First-principles data

| formula | symmetry | system | theory | remark | mean electron effective mass [electron masses] |
|---|---|---|---|---|---|
| Al3PSbAs | #25 | superlattice with a 1 + 1 repeat | r2SCAN | - | 0.27 |
| LiAgTa2O6 | R32 | 1 + 1 superlattice | PBEsol | - | 0.61 |
| K2SeBr6 (potassium hexabromoselenate) | #225 | - | PBE | - | 0.39 |
| WMoSe2S2 | P-6m2 | 4 + 4 superlattice | GLLB-SC | - | 0.62 |
| MgCdZn2O4 | #6 | superlattice with a 1 + 1 repeat | PBE | - | 0.16 |
| Y2TaNbO8 | #1 | superlattice with a 1 + 1 repeat | PW91 | - | 1.78 |
| In2GaP2As | #44 | - | MS2 | - | 0.07 |
| SiGeN2O | #8 | superlattice with a 1 + 1 repeat | PBE | - | 0.47 |
| YScAlInN4 | #8 | superlattice with a 1 + 1 repeat | r2SCAN | - | 0.46 |
| half-Heusler TiNiSi | - | - | RPBE | - | 0.88 |
| ZrSnGeSiO8 | #6 | superlattice with a 2 + 2 repeat | r2SCAN | - | 0.39 |
| CeHfO4 | #123 | superlattice with a 1 + 1 repeat | PBEsol | doubtful | 3.40 |
| AlGa2P3 | P3m1 | - | PBEsol | - | 0.36 |
| Sn2Ge2TeSSe2 | #6 | superlattice with a 1 + 1 repeat | MS2 | - | 0.23 |
| hexagonal gadolinium oxide | - | - | PBE | doubtful | 3.87 |
| GeSi2C3 | P63mc | - | PBE | - | 0.44 |
| InBN2 | #156 | - | PW91 | - | 0.15 |
| ZnHgS2 | #31 | - | PW91 | - | 0.09 |
| MoWS3Se | #156 | superlattice with a 1 + 1 repeat | GFN1-xTB (tight binding) | doubtful: it relaxed to a cell whose proportions differ from the given one's by over 8% | 0.84 |
| AlPS2Se2 | #81 | - | LDA | - | 0.76 |
| LiAlS2 | P3m1 | - | PBE | - | 0.27 |
| Cd2MgZnS2Se2 | P3m1 | 2 + 2 superlattice | PBEsol | - | 0.13 |
| half-Heusler HfPdSn | - | - | PBEsol | - | 0.49 |
| Zn2SeS | #156 | superlattice with a 4 + 4 repeat | GLLB-SC | - | 0.16 |